Computed values

crystal & space group & case & functional & electron-phonon coupling constant λ \\
\hline
LaAgIn5 & P4/mmm & - & linear response in PBEsol & 0.51 \\
Ca2Al3 & R-3m, rhombohedral & spin-orbit: if heavy & linear response in r2SCAN & 0.27 \\